DFT results

rev-vdW-DF2 gives cyclic C(CH2CH3)CH2CH2CHCHCH adsorbed on the Ru(10-11) surface a shortest bond from adsorbate C to surface Ru of 2.16 Å, a shortest bond from adsorbate H to surface Ru of 1.78 Å, a longest C-C bond length within the adsorbate of 1.53 Å and a C-H bond length within the adsorbate of 1.28 Å.